Simulation summary

When SiH* dissociation to H* and Si* on CoSi(100) with mixed Co/Si termination is calculated with harmonic transition-state theory on optB88-vdW//rev-vdW-DF2 (remark: the same calculation in rev-vdW-DF2 missed its lab check on barriers), the log10(kf/s⁻¹) at 200 °C is 12.7, the log10(kf/s⁻¹) at 300 °C is 12.8, the log10(kf/s⁻¹) at 400 °C is 12.8 and the lg(k_rev/s⁻¹) at 300 °C, site-normalised, unit coverages is 12.8.

We ran harmonic transition-state theory on r2SCAN+rVV10//rev-vdW-DF2 on HCOOH* → HCO* + OH* on Co(0001) (remark: the same calculation in rev-vdW-DF2 missed its lab check on barriers; the barrier may be far too high, as the path may not begin at the reactant's lowest pose) and found that its log10(kf/s⁻¹) at 200 °C is 4.6, its log10(kf/s⁻¹) at 300 °C is 5.9, its log10(kf/s⁻¹) at 400 °C is 6.8, its lg(k_rev/s⁻¹) at 300 °C, site-normalised, unit coverages is 0.9 and its reactive sticking coefficient at 300 °C (log10) is -3.8.